Simulation summary

Q: What does HSE06 give for cobalt at the germanium position in argutite (GeO<sub>2</sub>) (charge 0, spin 1/2, about D2h symmetry, nucleus: O with 3 Ge at 1.87 to 1.91 Å, 3.35 Å from the atom with the most spin, mean of 4 alike)?
A: The isotropic ¹⁷O hyperfine coupling a is -0.27 MHz, the axial ¹⁷O hyperfine coupling b (A∥ = a + 2b) is -0.42 MHz, the quadrupole coupling eQVzz/h of ¹⁷O is 8.06 MHz, the field-gradient asymmetry η is 0.08 and the net spin on the atom (in its Voronoi cell) is 0.000 electrons.

Q: What does DD-PBE0 on HSE06 geometries give for silicon at the hafnium position paired with carbon at the oxygen position in HfZrO<sub>4</sub> (Pc) (polar orthorhombic phase, Hf and Zr in alternate (001) planes, charge +1, spin 1/2, on the O site with 2 Hf and 1 Zr at a mean 2.11 Å, about C1 symmetry, nucleus: O with 1 C at 1.44 Å, 1 Hf at 2.13 Å and 2 Zr at 2.26 to 2.87 Å, 1.44 Å from the atom with the most spin)?
A: The isotropic ¹⁷O hyperfine coupling a is -6.09 MHz, the axial ¹⁷O hyperfine coupling b (A∥ = a + 2b) is -13.3 MHz, the quadrupole coupling eQVzz/h of ¹⁷O is -7.63 MHz and the net spin on the atom (in its Voronoi cell) is 0.077 electrons.

Q: What does r²SCAN on HSE06 geometries give for mercury at the gallium position in monoclinic Ga<sub>2</sub>O<sub>3</sub> (charge 0, spin 1/2, on the Ga site with 6 O at a mean 2.00 Å, about C1 symmetry, nucleus: O with 2 Ga at 1.84 to 1.95 Å and 1 Hg at 2.14 Å, 2.14 Å from the atom with the most spin) (remark: in a test radical the isotropic part was over 25% off the all-electron value)?
A: The isotropic ¹⁷O hyperfine coupling a is -49.4 MHz and the axial ¹⁷O hyperfine coupling b (A∥ = a + 2b) is -35.4 MHz.

Task: estimate the r²SCAN on HSE06 geometries result for Ni on Ti's site in anatase TiO2 (I41/amd) (charge +1, spin 1/2, about Cs symmetry, nucleus: O with 1 Ni at 1.84 Å and 2 Ti at 2.17 to 2.39 Å, with the most spin) (remark: a lower, rearranged state exists; in a test radical the isotropic part was over 25% off the all-electron value).
Answer: isotropic ¹⁷O hyperfine coupling a -108 MHz and axial ¹⁷O hyperfine coupling b (A∥ = a + 2b) -126 MHz

Q: What does DD-PBE0 on HSE06 geometries give for germanium at the zirconium position paired with chlorine at the oxygen position in m-ZrO<sub>2</sub> (charge 0, spin 1/2, on the O site with 3 Zr at a mean 2.09 Å, about C1 symmetry, nucleus: O with 3 Zr at 2.13 to 2.28 Å and 1 Ge at 2.16 Å, 2.16 Å from the atom with the most spin) (remark: this charge is never the stable one)?
A: The isotropic ¹⁷O hyperfine coupling a is -101 MHz, the axial ¹⁷O hyperfine coupling b (A∥ = a + 2b) is -15.2 MHz, the quadrupole coupling eQVzz/h of ¹⁷O is -2.12 MHz and the net spin on the atom (in its Voronoi cell) is 0.107 electrons.

Q: What does HSE06 give for scandium at the aluminum position in alpha-Al<sub>2</sub>O<sub>3</sub> (R-3c) (charge -1, spin 1/2, about C1 symmetry, nucleus: O with 3 Al at 1.81 to 1.95 Å and 1 Sc at 2.19 Å, 2.19 Å from the atom with the most spin, the 3rd highest in isotropic coupling's size of 3 such)?
A: The isotropic ¹⁷O hyperfine coupling a is -6.03 MHz, the axial ¹⁷O hyperfine coupling b (A∥ = a + 2b) is -1.43 MHz, the quadrupole coupling eQVzz/h of ¹⁷O is 2.94 MHz, the field-gradient asymmetry η is 0.71, the net spin on the atom (in its Voronoi cell) is 0.018 electrons and the net s spin on the atom (in its PAW sphere) is 0.001 electrons.

Q: What does r²SCAN on HSE06 geometries give for an oxygen vacancy paired with scandium at the hafnium position in monoclinic HfO<sub>2</sub> (P2<sub>1</sub>/c) (charge 0, spin 1/2, on the O site with 3 Hf at a mean 2.08 Å, about C1 symmetry, nucleus: O with 3 Hf at 2.04 to 2.16 Å, 3.73 Å from the atom with the most spin) (remark: in a test radical the isotropic part was over 25% off the all-electron value)?
A: The isotropic ¹⁷O hyperfine coupling a is -9.21 MHz and the axial ¹⁷O hyperfine coupling b (A∥ = a + 2b) is -1.73 MHz.

Q: What does DD-PBE0 on HSE06 geometries give for rhodium at the indium position in bixbyite In<sub>2</sub>O<sub>3</sub> (Ia-3) (charge +1, spin 1/2, on the In site with 6 O at a mean 2.18 Å, about Ci symmetry, nucleus: O with 1 Rh at 1.99 Å and 3 In at 2.22 to 2.29 Å, 1.99 Å from the atom with the most spin, mean of 2 alike)?
A: The isotropic ¹⁷O hyperfine coupling a is -4.93 MHz, the axial ¹⁷O hyperfine coupling b (A∥ = a + 2b) is -11.5 MHz, the quadrupole coupling eQVzz/h of ¹⁷O is -4.29 MHz and the net spin on the atom (in its Voronoi cell) is 0.062 electrons.